Calculations on Ga3Mg2Ru in R-3m with r²SCAN yield a ΔHf of -0.32 eV atom⁻¹.

Calculations on AlIr2LaY in Imm2 with r²SCAN yield a per-atom electron population of the occupied La(5d) states of 2.3, an occupied La 5d band center relative to the Fermi level of -2.82 eV, a per-atom electron population of the occupied La(4f) states of 0.2, an occupied La 4f band center relative to the Fermi level of -2.11 eV, a per-atom electron population of the occupied Y(4d) states of 1.9 and an occupied Y 4d band center relative to the Fermi level of -2.70 eV.

With r²SCAN, we obtain for La2Cu2Sn3 in Cmcm a D(EF) of 0.24 per eV per atom.

With r²SCAN, we obtain for C3N3Si2Ti8 in P-3m1 a L* value of 80, a colour parameter a* of 0.00, a CIELAB b* (+ yellow, − blue) of 10 and a CIE 1976 a,b chroma of 10.

Calculations on As3O9Y in Cc with r²SCAN yield a per-atom electron population of the occupied Y(4d) states of 1.1, a VBM-referenced center of mass of the occupied Y 4d partial DOS of -2.60 eV, a per-atom electron population of the occupied As(4s) states of 0.5, a VBM-referenced center of mass of the occupied As 4s partial DOS of -8.52 eV, a per-atom electron population of the occupied As(4p) states of 1.2 and a VBM-referenced center of mass of the occupied As 4p partial DOS of -4.59 eV.

With r²SCAN+U+rVV10, we obtain for Cl5Rb2SW in I4mm an E above hull of 41 meV atom⁻¹ and a calculated density of 3.87 g/cm³.

Calculations on Co3Nb2Ni3 in Pmmm with r²SCAN yield a mean atomic volume of 11.9 Å³ per atom.

Calculations on Mg5Pd4Zn4 in I4/m with r²SCAN yield a ħω_p (intraband, unscreened) of 5.91 eV, a minimum principal-axis bare plasma energy ħω_p,min of 5.59 eV, a lowest-energy plasmon of 9.82 eV, a −ε′/ε″ (633 nm) of 1.5, an opaque-surface solar absorptance α_sol of 22 % and a luminous transmittance of a 10 nm thick film of 33 %.

With r²SCAN, we obtain for CHf4S5 in C2/m a ΔHf of -1.64 eV atom⁻¹.

With r²SCAN, we obtain for Sc2Zn in Pnma a ρλ along the worst axis of 62.3 ×10⁻¹⁶ Ω m².

Calculations on C6H14N4O6 in P21/c with r²SCAN yield a r²SCAN bandgap excluding SOC of 3.56 eV.

Calculations on Hg3ZrSe2Br6 in P21/c with r²SCAN+rVV10 yield a stiffness matrix element C46 of -4.0 GPa.

Calculations on Al3AsSe3 in Cm with HSE yield a theoretical direct band gap of 1.98 eV and a theoretical band gap with SOC of 1.97 eV.

Calculations on F6HHgNa2 in Pnnm with HSE yield a max abs(m) in Hg atomic spheres of 0.36 Bohr magnetons and a max abs(m) in F atomic spheres of 0.17 Bohr magnetons.

With r²SCAN, we obtain for GaIn3Pd4Sr2 in P-4m2 a bandwidth of hyperbolic dispersion of 0.00 eV and a mean ε2 over 800–2500 nm (interband only, no Drude term) of 42.

Calculations on ErLi4Tb3Te8 in R-3m with r²SCAN+rVV10 yield an electron DOS effective mass of 0.89 mₑ, a conduction band effective density of states Nc at 300 K of 2.1e+19 cm⁻³, an energy separation between the two lowest conduction bands of 0.01 eV, a mh of 0.57 mₑ, a hole DOS effective mass of 1.6 mₑ and a VB effective density of states at 300 K of 5.1e+19 cm⁻³.